First-principles data

| crystal | case | theory | remark | result |
|---|---|---|---|---|
| 5-atom Ru cluster on CH3-terminated Si(111), with one CH3 per top-layer Si atom | lowest-energy geometry found, no chemical reaction with the support | rev-vdW-DF2 | the same calculation in r2SCAN+rVV10 missed its lab check; may include a change of the surface itself; an atom lies within the surface; includes the cost of raising sunken adatoms to the surface | Eb/n relative to isolated adatoms (positive = attractive) -1.31 eV; single-atom removal energy, referenced to an isolated adatom on the surface 0.12 eV |
| a 2-atom Sn cluster on bare TiN(111), ending in Ti | lowest form found, unreacted with the surface | RPBE | the same calculation in r2SCAN+rVV10 missed its lab check; the program warned about an electronic state; the slab's magnetism may be an artefact | Eb/n relative to isolated adatoms (positive = attractive) 0.13 eV; single-atom removal energy, referenced to an isolated adatom on the surface 0.25 eV; energy released per atom on forming the adsorbed cluster from free gas-phase atoms (positive if exothermic) 3.96 eV |
| 2-atom Mo cluster on α-SiO2(101) (cristobalite) with a surface Cl density of 4.9 nm⁻² | lowest-energy geometry found, no chemical reaction with the support | r2SCAN+rVV10 | this method missed its lab check; rests on an intact structure that is metastable against reacting with the surface | Eb/n relative to isolated adatoms (positive = attractive) 1.26 eV; single-atom removal energy, referenced to an isolated adatom on the surface 2.52 eV; excess energy per atom relative to the bulk metal 4.49 eV; energy released per atom on forming the adsorbed cluster from free gas-phase atoms (positive if exothermic) 1.50 eV |